{"compound": "amorphous indium gallium zinc oxide with an atomic ratio of In:Ga:Zn = 1:3:2", "system": "hydroxyl's O at interstitial H (charge +1)", "method": "r2SCAN with half a core hole", "remark": "such values missed their lab check; a learned potential made the glass; some sites include a lasting rearrangement of the glass", "centroid of the O K-edge absorption (over 528 to 548 eV, with 1 eV broadening, calibrated to ZnO's measured peak, lowest of 35 sites) [eV]": 539.58, "centroid of the O K-edge absorption (over 528 to 548 eV, with 1 eV broadening, calibrated to ZnO's measured peak, highest of 35 sites) [eV]": 540.84, "scatter (1σ) of the centroid of the O K-edge absorption (over 35 sites) [eV]": 0.30, "centroid of the O K-edge absorption (over 528 to 548 eV, with 1 eV broadening, calibrated to ZnO's measured peak, mean over the 3 sites where it's bonded to 2 Ga) [eV]": 540.40, "centroid of the O K-edge absorption (over 528 to 548 eV, with 1 eV broadening, calibrated to ZnO's measured peak, mean over the 5 sites where it's bonded to 1 Ga and 1 Zn) [eV]": 540.23, "centroid of the O K-edge absorption (over 528 to 548 eV, with 1 eV broadening, calibrated to ZnO's measured peak, mean over the 3 sites where it's bonded to 1 Ga and 2 Zn) [eV]": 540.44}
{"compound": "amorphous In-Ga-Zn oxide (In:Ga:Zn = 5:1:3)", "system": "O atom (of those within 4 Å) whose 1s level changes most at an O vacancy (charge 0)", "method": "r2SCAN with half a core hole", "remark": "such values missed their lab check; a learned potential made the glass; some sites may ionize in a larger cell; some sites aren't minima in HSE06", "centroid of the O K-edge absorption (over 528 to 548 eV, with 1 eV broadening, calibrated to ZnO's measured peak, mean over 21 sites) [eV]": 538.54, "centroid of the O K-edge absorption (over 528 to 548 eV, with 1 eV broadening, calibrated to ZnO's measured peak, lowest of 21 sites) [eV]": 538.00, "centroid of the O K-edge absorption (over 528 to 548 eV, with 1 eV broadening, calibrated to ZnO's measured peak, highest of 21 sites) [eV]": 539.18, "scatter (1σ) of the centroid of the O K-edge absorption (over 21 sites) [eV]": 0.33, "centroid of the O K-edge absorption (over 528 to 548 eV, with 1 eV broadening, calibrated to ZnO's measured peak, mean over the 6 sites where it's bonded to 2 In and 1 Ga) [eV]": 538.54, "centroid of the O K-edge absorption (over 528 to 548 eV, with 1 eV broadening, calibrated to ZnO's measured peak, mean over the 5 sites where it's bonded to 3 In and 1 Zn) [eV]": 538.22}